DFT results

At the B3LYP-D4/C-PCM level, the first intermediate in the aqueous cleavage of the Si-C bond of SiF3-CH2Cl (a cluster model of a low-k film, as made or after a plasma) by F⁻ (3 further explicit waters, etchant at 1 mol/L, associative path; at this point: adduct) shows a distance between the central Si and the leaving C of 1.888 Å.